NbPt3 (I4/mmm) by HSE06 hybrid DFT -> density of states within about 0.4 eV of the Fermi level 0.364 states/eV per atom
La2Y2PTeSe2 (Pm, monoclinic), 1:1 superlattice by r2SCAN meta-GGA -> mean distance from La to its 6 nearest neighbours 3.090 Å, mean distance from Y to its 6 nearest neighbours 2.946 Å
CdHgC2N4 (P-3m1, trigonal), 3:3 superlattice by GGA-PBEsol -> calculated band gap 0.99 eV
LaTaFeSn2 (Cmmm), 2 + 2 superlattice by r2SCAN meta-GGA -> density 8.697 g/cm³, mean distance to the nearest neighbour 2.835 Å, lattice constant a 6.037 Å, lattice constant b 12.83 Å, lattice constant c 12.10 Å, mean distance from Ta to its 8 nearest neighbours 2.888 Å
KTiO3 (C2/m, monoclinic) by MACE-MPA-0 (machine-learned potential) -> volume 12.8 Å³ per atom
SmCoGe (P4/nmm, tetragonal) by MACE-MPA-0 (machine-learned potential) -> volume 19.4 Å³ per atom
BaNiS3 (P63/mmc) by DFT-LDA (remark: doubtful: it includes the strain energy of another functional's geometry) -> energy of formation -1.07 eV per atom
Mn6CoNi (P-6m2, hexagonal), 2:2 superlattice by GGA-PBEsol -> density of states within about 0.4 eV of the Fermi level 1.360 states/eV per atom
Hf2CrZn (P4/mmm, tetragonal) by r2SCAN meta-GGA -> energy of formation -0.01 eV per atom
Cs2AuCuTe2 (C2/m, monoclinic) by PET-OMat-S+D3(BJ) (machine-learned potential) -> volume 41.6 Å³ per atom
In2SbAs (P4/mmm, tetragonal), 1:1 superlattice by TPSS -> volume 26.0 Å³ per atom
cubic antiperovskite Ba3SnO by r2SCANh -> calculated band gap 0.20 eV
NbVC2 (Pmmn, orthorhombic), 4:4 superlattice by r2SCAN meta-GGA -> volume 10.1 Å³ per atom
Sr2MgZnP2F2 (P-4m2, tetragonal), 1:1 superlattice by GGA-PBEsol -> energy of formation -2.01 eV per atom
Cs3RbK2As2 (P3m1, trigonal) by HSE06 hybrid DFT -> calculated band gap 0.55 eV
ZrPt2Ga (P63/mmc, hexagonal) by HSE06 hybrid DFT -> density of states within about 0.4 eV of the Fermi level 0.355 states/eV per atom
CoNiGa2 (P4/mmm, tetragonal), 1:1 superlattice by GGA-PBEsol -> density 9.138 g/cm³, mean distance to the nearest neighbour 2.474 Å, lattice constant a 2.753 Å, lattice constant c 6.163 Å, mean distance from Co to its 8 nearest neighbours 2.466 Å, mean distance from Ni to its 8 nearest neighbours 2.500 Å
CrB-type YGe by N12 -> energy of formation -0.97 eV per atom
AgGaSeS (Pmm2, orthorhombic), 3:3 superlattice by HSE06 hybrid DFT -> bulk modulus 60 GPa
Mg2Pd3Au3 (P21/m, monoclinic), 2:2 superlattice by r2SCAN meta-GGA -> energy of formation -0.47 eV per atom
CrFeIr6 (P4/mmm, tetragonal), 1:1 superlattice by SCAN -> net moment 0.57 μB per atom
SrAlBi2 (P4/mmm, tetragonal) by r2SCAN meta-GGA -> volume 29.6 Å³ per atom
CuCd5 (P4/mmm, tetragonal) by GGA-PBEsol -> volume 18.8 Å³ per atom
Ru3AsP (P3m1, trigonal), 3:3 superlattice by GGA-PBEsol -> density of states within about 0.4 eV of the Fermi level 0.665 states/eV per atom